Computed values

* MoO2 (Pnnm, orthorhombic), keeping the MnO2 lattice: DFT-LDA density of states within about 0.2 eV of the Fermi level 0.577 states/eV per atom
* CuGe2SnO5 (P3m1, trigonal): LDA (VWN) density of states within about 0.2 eV of the Fermi level 0.265 states/eV per atom
* FeB-type YNi (Pnma, orthorhombic): DFT (PBE) density of states within about 0.2 eV of the Fermi level 0.745 states/eV per atom
* Ag3Cu3Sn2 (Pm), +3% biaxial strain in the (001) plane: DFT (PBE) density of states within about 0.2 eV of the Fermi level 0.296 states/eV per atom
* WMoAs2I2 (P-6m2, hexagonal): rev-vdW-DF2 density of states within about 0.2 eV of the Fermi level 0.973 states/eV per atom
* InBSb2 (P3m1), at 3 GPa: WC density of states within about 0.2 eV of the Fermi level 0.277 states/eV per atom, mean Fermi velocity 5.489 10⁵ m/s
* InB3N4 (Imm2, orthorhombic), pressurized to 3 GPa: DFT-LDA density of states within about 0.2 eV of the Fermi level 0.061 states/eV per atom
* Ta3V (P2/m, monoclinic), biaxially strained by +0.8% in the (001) plane: DFT (PBEsol) density of states within about 0.2 eV of the Fermi level 1.468 states/eV per atom, energy relative to the unstrained cell 1.766 meV/atom, mean in-plane stress, positive in tension 1.951 GPa
* ScBN2 (P-3m1, trigonal), keeping the AlBN2 lattice: rev-vdW-DF2 (remark: doubtful) density of states within about 0.2 eV of the Fermi level 0.504 states/eV per atom
* CsCl-type ScRu: DFT (r2SCAN) density of states within about 0.2 eV of the Fermi level 0.804 states/eV per atom, mean Fermi velocity 5.852 10⁵ m/s, shear modulus (Hill average) 56.62 GPa, Young's modulus (Hill average) 151.1 GPa, elastic constant C11 257.6 GPa, elastic constant C12 99.10 GPa; vs lab value: Young's modulus 155 GPa (B2)
* TiNbRu2 (P4/mmm, tetragonal): DFT (PBE) density of states within about 0.2 eV of the Fermi level 0.965 states/eV per atom, mean Fermi velocity 3.204 10⁵ m/s
* TcO2 (P4_2/mnm, tetragonal): DFT (PBE) density of states within about 0.2 eV of the Fermi level 0.612 states/eV per atom
* Ni2AlSb (P4mm, tetragonal): DFT (PBE) density of states within about 0.2 eV of the Fermi level 0.418 states/eV per atom, mean Fermi velocity 5.012 10⁵ m/s
* L12 NbRu3, pressurized to 5 GPa: DFT (PBE) density of states within about 0.2 eV of the Fermi level 1.058 states/eV per atom, mean Fermi velocity 5.121 10⁵ m/s
* ZrPt2Se6 (P-3m1, trigonal), biaxially strained by -2.4% in the (0001) plane: GFN1-xTB (tight binding) (remark: doubtful: it relaxed to a cell whose proportions differ from the given one's by over 8%) density of states within about 0.2 eV of the Fermi level 0.721 states/eV per atom, energy relative to the unstrained cell 7.994 meV/atom, mean in-plane stress, positive in tension -2.713 GPa
* NbWS2Se2 (P-6m2, hexagonal), uniaxial strain ∥ [11-20]: +1.5%: optB88-vdW density of states within about 0.2 eV of the Fermi level 0.462 states/eV per atom
* Ir2Sb (Fm-3m, cubic): DFT (r2SCAN) density of states within about 0.2 eV of the Fermi level 0.313 states/eV per atom, mean Fermi velocity 10.36 10⁵ m/s
* CdZn4SeTe4 (R-3m, rhombohedral): DFT (r2SCAN) (remark: doubtful) density of states within about 0.2 eV of the Fermi level 0.330 states/eV per atom
* TaWSi4 (Cmmm, orthorhombic), -2.25% [001] uniaxial strain, lateral dimensions fixed: DFT (PBEsol) density of states within about 0.2 eV of the Fermi level 0.239 states/eV per atom, energy relative to the unstrained cell 10.66 meV/atom, uniaxial stress, positive in tension -11.10 GPa
* NbReS2Se2 (P-6m2), +3% biaxial strain in the (0001) plane, other dimensions held: r²SCAN+rVV10 density of states within about 0.2 eV of the Fermi level 0.671 states/eV per atom
* NbMoS4, two-dimensional crystal, in-plane εxx = εyy = +1%: DFT-LDA density of states within about 0.2 eV of the Fermi level 0.462 states/eV per atom, energy relative to the unstrained cell 2.313 meV/atom, mean in-plane stress, positive in tension 1.531 N/m
* Ni2Si (I4/mmm, tetragonal): DFT (PBE) density of states within about 0.2 eV of the Fermi level 0.404 states/eV per atom, mean Fermi velocity 6.511 10⁵ m/s
* Si4CSn3 (Pm, monoclinic), pressurized to 1 GPa: DFT (r2SCAN) (remark: doubtful: the k-mesh, or the interpolation on it, may be too coarse) density of states within about 0.2 eV of the Fermi level 0.184 states/eV per atom
* BaHgPb (C2/m, monoclinic), biaxially strained by +4.5% in the (001) plane: PBE+D3 (remark: doubtful) density of states within about 0.2 eV of the Fermi level 0.298 states/eV per atom